Compound; Symmetry; Method; Remark; E_form [eV per atom]
RbZnP; P-6m2; RPA@r2SCAN; -; -0.55
Ga2PAs; P4/mmm; r2SCAN+D3(BJ); -; -0.06
Mn14FeCo; P4/mmm; MACE-MPA-0 (machine-learned potential); -; -0.02
BeCdGeO₄; I-4; r²SCAN; -; -2.04
HfZr₂N; Immm; TM; doubtful: it includes the strain energy of another functional's geometry; -1.00
SrInAgSSe2; Cmcm; r²SCAN; -; -1.05
SrSnF₆; R-3; GAM; -; -3.16
SrCaAl₂O₅; Cm; GGA-PBEsol; -; -3.08